First-principles data

1. amorphous InGaZnO4 of low density (5.24 g/cm³), O atom (neighbours Ga at 1.82 Å (which has 4 O), Ga at 1.85 Å (4 O), Zn at 1.94 Å (4 O)), defect-free, quenched sample 7: r2SCAN meta-GGA (remark: not checked against measurements; a learned potential made the glass) O 1s XPS binding energy shift (initial-state approximation) referenced to the mean of all O sites in the defect-free film 0.39 eV